Simulation summary

DD-PBE0 on HSE06 geometries gives the Al-H pair (Al_{Ge}–H_{i}) in hexagonal GeO2 (charge +1, spin 1/2, about C1 symmetry, nucleus: H with 1 O at 0.99 Å, part of the defect, 3.78 Å from the atom with the most spin) (remark: HSE06, which gave the structure, may spread the hole too far) an isotropic component of the ¹H hyperfine tensor of -0.25 MHz, an electron–nuclear dipolar coupling A_dip of ¹H (A∥ = A_iso + 2A_dip) of 1.23 MHz and a spin-up minus spin-down electron count in the atom's Voronoi cell of 0.000 electrons.